DFT results

DFT-r2SCAN predicts that CrNdO3 [Pnma] (remark: 4f moments left out) has a net magnetic moment μ of 0.00 μ_B/atom.